DFT results

* polar o-phase (Pca21) HfO₂ (001) film with 6 layers of metal ions and vacuum on both sides, polar axis c, at +1.5% biaxial strain, with 1 × (OH⁻ added on the positive face and H⁺ added on the negative face) per 27 Å² cell: r2SCAN+rVV10 (remark: not checked against measurements) interlayer spacing between cation layers 1 and 2 (numbered from the positively polarized surface) 2.377 angstrom, interlayer spacing between cation layers 2 and 3 (numbered from the positively polarized surface) 2.473 angstrom, interlayer spacing between cation layers 3 and 4 (numbered from the positively polarized surface) 2.476 angstrom, interlayer spacing between cation layers 4 and 5 (numbered from the positively polarized surface) 2.509 angstrom, interlayer spacing between cation layers 5 and 6 (numbered from the positively polarized surface) 2.456 angstrom
* a free-standing (100) film of 8 cation layers cut from tetragonal (P42/nmc) ZrO2, indexed on a 3.6 × 3.6 × 5.2 Å cell, with 1 NH3 taken up on each face per 37 Å² cell: r2SCAN+rVV10 (remark: not checked against measurements; it may have no barrier to the lower form; sensitive to the arrangement of H; only metastable) separation of cation layers 1 and 2 (layer 1 at the face with the higher vacuum level) 1.640 angstrom, separation of cation layers 2 and 3 (layer 1 at the face with the higher vacuum level) 1.879 angstrom, separation of cation layers 3 and 4 (layer 1 at the face with the higher vacuum level) 1.762 angstrom, separation of cation layers 4 and 5 (layer 1 at the face with the higher vacuum level) 1.853 angstrom, separation of cation layers 5 and 6 (layer 1 at the face with the higher vacuum level) 1.698 angstrom, separation of cation layers 6 and 7 (layer 1 at the face with the higher vacuum level) 2.024 angstrom